First-principles data

BaLa2MnS5 (I4/mcm) | r2SCAN meta-GGA | B0 59 GPa